DFT results

When the (001) surface of K2RuBr6 (C2/m) (11.8 Å film) is calculated with HSE, the ionization potential is 6.65 eV.